First-principles data

Calculations on the reaction Pb(OH)$_2$(g) → Pb(OH)(g) + OH(g) with CCSD(T)//ωB97X-D3(BJ) (remark: not checked against measurements) yield a bond dissociation energy at 0 K of 3.44 eV.
Calculations on gas-phase AsOCl$_3$ fragmenting into AsCl$_3$ and atomic oxygen with CCSD(T)//ωB97X-D3(BJ) (remark: not checked against measurements) yield a bond dissociation energy at 0 K of 3.13 eV.
Calculations on the gas-phase dissociation SnH3(OMe) → SnH3 + OCH3 with ωB97M-V//ωB97X-D3(BJ) (remark: not checked against measurements) yield a bond dissociation energy at 0 K of 3.21 eV.
Calculations on gas-phase VO(OH)$_2$ fragmenting into V(OH)$_2$ and atomic oxygen with B2GP-PLYP-D3(BJ)//ωB97X-D3(BJ) (remark: not checked against measurements) yield a bond dissociation energy at 0 K of 6.26 eV.
With CCSD(T)//ωB97X-D3(BJ), we obtain for the gas-phase dissociation CrCp → Cr + Cp (remark: not checked against measurements) a bond dissociation energy at 0 K of 2.63 eV.
Calculations on the gas-phase dissociation Rh(C5Me5)(CO) → Rh(CO) + C5Me5 with PBE0-D3(BJ)//ωB97X-D3(BJ) (remark: not checked against measurements; a ground state's spin is unsure) yield a bond dissociation energy at 0 K of 2.83 eV.
Calculations on the gas-phase dissociation NbF4(NCO) → NbF3(NCO) + F with r²SCAN-D4//ωB97X-D3(BJ) (remark: not checked against measurements) yield a bond dissociation energy at 0 K of 5.41 eV.
Calculations on the gas-phase dissociation Si(OH)(OMe)2 → Si(OH)(OMe) + OCH3 with B2GP-PLYP-D3(BJ)//ωB97X-D3(BJ) (remark: not checked against measurements) yield a bond dissociation energy at 0 K of 2.86 eV.